DFT results

crystal; method; work of interfacial separation [J/m²]; shortest interatomic distance across the interface [Å]; interface dipole [eV]
AcCl3(10-10)/TeO2(100) junction; r2SCAN+rVV10; 0.601; 2.44; 1.85
CaMoO4(001)/4H SiC(11-20) junction; r2SCAN+rVV10; 2.26; 1.66; -0.902